Calculated properties

HSE06 on r2SCAN geometries run on a-In–Ga–Zn–O with cation ratio In:Ga:Zn = 3:1:2, In atom (neighbours O at 2.16, 2.18, 2.20, 2.20, 2.22 and 2.30 Å; nearest metal In at 3.18 Å; 5.02 Å from the defect) at an O vacancy with one H 3.6 Å away (charge 0; as H on metal; the missing O was bonded to 3 In and 1 Ga; the metals nearest to the vacant site are Zn at 1.7 Å, Ga at 1.8 Å, In at 2.5 Å, Zn at 2.9 Å and Zn at 3.5 Å) (remark: not checked against measurements; a learned potential made the glass; this method's Ga and In couplings were 30 to 70% too small in two measured radicals; the isotropic part lacks core polarization; this form is never the stable one in HSE06) finished: a_iso(¹¹⁵In) = 161 MHz, ¹¹⁵In hyperfine interaction along the principal axis of weakest coupling = 156 MHz, second-strongest principal hyperfine coupling to the indium-115 nucleus = 156 MHz, principal value of A(¹¹⁵In) with the largest magnitude = 171 MHz
r2SCAN run on amorphous indium zinc oxide with an atomic In:Zn ratio of 1:3, O atom (bonded to 1 In and 3 Zn; 3.14 Å from the defect) at an O vacancy with one H 3.2 Å away (charge -1; as H on metal; the missing O was bonded to 4 Zn; the metals nearest to the vacant site are Zn at 1.5 Å, Zn at 1.6 Å, Zn at 2.0 Å, Zn at 2.7 Å and Zn at 3.2 Å) (remark: such values missed their lab check; a learned potential made the glass; it may ionize in a larger cell; metals trap two of the electrons, and in HSE06 such forms are almost never as stable as charge +1) finished: oxygen-17 quadrupolar coupling C_Q = 1.75 MHz, asymmetry η_Q of the quadrupole coupling tensor = 0.56
ωB97M-V/C-PCM//B3LYP-D4 with no outer waters run on aqueous-phase ligand exchange [Ag(NO3)(H2O)3] + NO3⁻ ⇌ [Ag(NO3)2(H2O)2]⁻ + H2O, ligand, in any protonation state: nitrate (remark: the same calculation in ωB97M-V/SMD missed its lab check) finished: log10 of the association constant at 25 °C = -0.4
r2SCAN+rVV10 run on a-HfO2 surface at a coverage of 6.7 OH/nm², band of the bend of OH bonded to two Hf (the highest in wavenumber of 6 such; one mode per cell), cell covering 1.2 square nanometres (remark: such values missed their lab check in r2SCAN+rVV10; one small patch, and a learned potential made the glass) finished: vibrational frequency in the harmonic approximation = 1318 1/cm, harmonic frequency ω of the deuterated analog (D for H) = 955 1/cm
r2SCAN ΔSCF on r2SCAN+rVV10 geometries run on 0.25 ML O(fcc)/Ir(111)-(2×2), C atom (bonded to 3 H, and to Ir of the surface) of intact adsorbed CH3, coverage = 0.98/nm2 (remark: not checked against measurements) finished: work-function-corrected C 1s binding energy shift vs. C with 4 bonded H neighbours in CH4 vapour (Φ of the adsorbate-free surface added) = -2.78 eV, C 1s binding-energy shift excluding final-state relaxation, with the pre-adsorption surface work function added (reference: C bonded to 4 H in gas-phase CH4) = 1.11 eV, final-state (FS) term of the C 1s CLS (ref. C bound to 4 H in CH4 gas, adsorbate-free surface WF added) = -3.89 eV
HSE06 on r2SCAN geometries run on a-In–Ga–Zn–O with cation ratio In:Ga:Zn = 2:1:1, O atom (bonded to 1 In and 2 Ga; 3.46 Å from the defect) at an O vacancy with one H 2.3 Å away (charge -1; as H on metal; the missing O was bonded to 1 In, 1 Ga and 1 Zn; the metals nearest to the vacant site are Ga at 1.6 Å, In at 1.8 Å, Zn at 2.6 Å, Zn at 2.9 Å and Ga at 3.4 Å) (remark: such values missed their lab check; a learned potential made the glass; metals trap two of the electrons, and in HSE06 such forms are almost never as stable as charge +1) finished: oxygen-17 quadrupolar coupling C_Q = 5.34 MHz
rev-vdW-DF2//r2SCAN+rVV10 run on pristine TiN(100) surface, reaction SiH2(NHtBu)2 → SiH2(NHtBu)* + NHtBu* (dissociative adsorption), cell cross-section 1.16 nm² parallel to the surface (remark: r2SCAN+rVV10 missed its lab check on barriers; a higher saddle may lie on the way; its electronic state is in doubt; the saddle may be that of another motion) finished: activation barrier from the adsorbed state = 1.23 eV, apparent barrier referenced to separated reactants = -0.92 eV, reverse reaction barrier = 0.09 eV, E_a,overall (largest energy increase from any state to a later one) = 1.23 eV
r2SCAN-D4//ωB97X-D3(BJ) run on gas-phase dissociative ionization e⁻ + YEt2(OH) → YEt2 + OH⁺ + 2 e⁻ (remark: not checked against measurements) finished: 0 K thermochemical limit for the reaction = 18.37 eV
r2SCAN run on cubic GaP, defect pair of a substitutional O impurity at the P site and interstitial H, charge +2, Cs symmetry, local vibrational mode: the 3rd highest of 4, a bend or wag of H across its bond to O finished: harmonic frequency shift on replacing the defect's hydrogen with deuterium = -142.7 1/cm, harmonic isotopic frequency ratio ω_H/ω_D (D substituted for the H atom of the defect) = 1.311, ν_harm(¹⁸O) − ν_harm(¹⁶O) for isotopic substitution of the defect O = -4.2 1/cm
HSE06-D3(BJ)//r2SCAN+rVV10 run on α-cristobalite SiO2(101) with 4.9 single silanols per nm², reaction O-Zr(NEtMe)3* + NH2 → O-Zr(NEtMe)2(NMeCHMe)* + NH3 (hydrogen abstraction by a radical; following O-H* + Zr(NEtMe)4 → O-Zr(NEtMe)3* + HNEtMe; the grafted Zr is bonded to one O and one OH of the surface), 1.63 nm² cell (remark: not checked against measurements; depends by tenths of an eV on whether the radical is hydrogen-bonded; depends on whether the radical takes a hydrogen bond; the saddle may be that of another motion) finished: E_a (from the adsorbed state) = 0.01 eV, E(TS) − E(separated reactants) = -0.10 eV, back-reaction barrier from the surface-bound products = 0.90 eV, overall kinetic barrier (largest E_later − E_earlier over all pairs of states, counting desorption) = 0.20 eV
HSE06-D3(BJ)//r2SCAN+rVV10 run on F/Si(100)-(2×1) with F-Si-Si-F dimers, etch step F2(g) → 2 F (together on the site's own Sn), with the surface's Si-Sn parted, and Si-F formed, and Sn-F parted (the first reaction of F2 near the Sn-Si dimer bond of (*Si)2(*SiF)SnF; Sn in place of the reacting Si atom), computational cell spanning 1.18 nm² in the surface plane (remark: not checked against measurements) finished: adsorption energy E_ads before reaction (negative = exothermic) = 0.00 eV, energy of reaction (infinitely separated reactants to product) = -6.09 eV
collision-limit rate theory on ωB97M-V//ωB97X-D3(BJ) run on reaction of Hf(OH)2F2 with H2O to form Hf(OH)3F and HF in the gas phase (remark: this method missed its lab check on rates; no saddle was found, and the real rate may be far lower) finished: base-10 logarithm of an upper limit to the limiting high-pressure rate constant k_∞ in cm³ molecule⁻¹ s⁻¹ at 100 °C = -16.2, base-10 logarithm of an upper limit to the limiting high-pressure rate constant k_∞ in cm³ molecule⁻¹ s⁻¹ at 200 °C = -14.6, base-10 logarithm of an upper limit to the limiting high-pressure rate constant k_∞ in cm³ molecule⁻¹ s⁻¹ at 300 °C = -13.6, base-10 logarithm of an upper limit to the limiting high-pressure rate constant k_∞ in cm³ molecule⁻¹ s⁻¹ at 400 °C = -12.8